BaIr<sub>2</sub>C [P4/mmm, #123]; r²SCAN; theoretical band gap: 0.0 eV
LuZn2 [Imma]; r²SCAN+rVV10, for the best-conducting or the mean polarisation; energy of the lowest plasmon for the best-conducting or the mean polarisation: 14.30 eV
AgLaOS [P4/nmm, #129]; r²SCAN+rVV10; net magnetic moment: 0.0 μB per atom
NiTe [R3m]; r²SCAN+rVV10; net magnetic moment: 0.0 μB per atom
Rb<sub>2</sub>NaTlF<sub>6</sub> [Fm-3m, #225]; the Bethe-Salpeter equation (on r²SCAN's bands); binding energy of the lowest singlet exciton by the Bethe-Salpeter equation: 1.975 eV; height of the first bright exciton above the lowest singlet: 392 meV; total oscillator strength of the first bright exciton: 2.18 per nm³; best-polarised oscillator strength of the first bright exciton: 2.2 per nm³; height of the lowest singlet exciton above the lowest triplet: 1183.9 meV
RbAg<sub>2</sub>Sc<sub>3</sub>Te<sub>6</sub> [C2/m, #12]; r²SCAN+rVV10; net magnetic moment: 0.0 μB per atom
KPd6B2 [P-31m]; r²SCAN; net magnetic moment: 0.0 μB per atom
Cu<sub>2</sub>HgSiSe<sub>4</sub> [Pmn2<sub>1</sub>, #31]; r²SCAN, of the electrons alone, at long wavelengths; refractive index: 3.242; birefringence: 0.125